Computed values

Q: What does r2SCAN meta-GGA give for an O atom (bonded to 4 In; 2.60 Å from the defect) at interstitial H (charge +1; as a hydroxyl; nearest metals In at 2.5 Å, In at 2.5 Å, Ga at 2.5 Å, Ga at 2.5 Å and In at 2.9 Å) in amorphous In-Ga-Zn-O (In:Ga:Zn = 2:1:1) (remark: such values missed their lab check; a learned potential made the glass)?
A: The ¹⁷O quadrupole coupling constant (C_Q) is 3.19 MHz and the electric field gradient asymmetry parameter is 0.76.